Computed values

Compound; Case; Theory; Remark; Bond dissociation energy at 0 K [eV]
the gas-phase dissociation SbCl3(py) → SbCl3 + pyridine; py: pyridine; ωB97M-V//ωB97X-D3(BJ); not checked against measurements; 0.51
gas-phase dissociation BH(iPr)2 → B(iPr)2 + H; -; PBE0-D3(BJ)//ωB97X-D3(BJ); not checked against measurements; 4.23
gas-phase dissociation CoCp(C2H4) → Co(C2H4) + Cp; -; CCSD(T)//ωB97X-D3(BJ); "not checked against measurements; spin-contaminated; a ground state's spin is unsure"; 4.31